Task: estimate the rigid-ion Morse (force field) result for monoclinic GeSi₂O₆ [C2, No. 5] (+1.2% uniaxial strain along [001]).
Answer: volume 14 Å³ per atom

Q: What does rigid-ion Morse (force field) give for hematite (Fe₂O₃) (+4.5% biaxial strain in the (0001) plane)?
A: The energy relative to the unstrained cell is 45.35 meV/atom and the mean in-plane stress, positive in tension is 16.41 GPa.

Task: estimate the LDA (VWN) result for orthorhombic Ru₂CuNi [Pmmm, No. 47] (-1.5% biaxial strain in the (001) plane).
Answer: calculated band gap 0.0 eV

Task: estimate the LDA result for hexagonal K₃As.
Answer: bulk modulus 16 GPa